First-principles data

C<sub>12</sub>H<sub>12</sub>BIN<sub>8</sub>Pb (space group P-1) by r2SCAN+rVV10 => volume 11.8 Å³/atom
YSb<sub>3</sub>S<sub>6</sub> (space group P2<sub>1</sub>/m) by r2SCAN+rVV10 => mean Bader basin volume (Y) 14.2 Å³, mean Bader basin volume (Sb) 23.2 Å³, mean Bader basin volume (S) 26.7 Å³
Ca<sub>3</sub>Sn<sub>2</sub>S<sub>7</sub> (space group Ima2) by r2SCAN+rVV10 shifted to the HSE06 gap => refractive index at long wavelengths 2.20, electronic permittivity 4.86, refractive index at 589 nm 2.31, birefringence at long wavelengths 0.126, birefringence at 589 nm 0.153, Abbe number 14
CaMgCu2 (space group R-3m) by r2SCAN meta-GGA => colour CIELAB (L*) 88, colour CIELAB (a*) -2, colour CIELAB (b*) 7, colour CIELAB (C*) 8